formula, symmetry, theory, frequency of the lowest Γ-point optical mode (negative values denote imaginary frequencies) [1/cm]
AgBa2Sb, "Fm-3m, no. 225", PET-OMat-S (machine-learned potential), 55.20